Computed values

| Compound | Space group | System | Method | Remark | Result |
|---|---|---|---|---|---|
| CdZn4O5 | R3m | - | DFT (r2SCAN) | - | mean atomic volume 12.7 Å^3/atom |
| Cr3InN | Pm-3m | - | DFT (r2SCAN) | - | DOS within ~0.2 eV of EF 0.985 states/eV per atom |
| HfWTi2O8 | Cmmm | -3% uniaxial strain along [100] | DFT (r2SCAN) | - | DOS within ~0.4 eV of EF 0.307 states/eV per atom; spin polarisation in the vicinity of the Fermi level 73.05 %; maximum site-projected spin moment 0.558 Bohr magnetons; energy relative to the unstrained structure 15.70 meV atom⁻¹; σ_uniaxial (tensile > 0) -15.29 GPa |
| GaAlAsSb | P3m1 | - | PBE+D3(BJ) | doubtful: the gap is so narrow that the bands may be inverted | hole effective mass (harmonic mean over directions) 0.132 m_0 |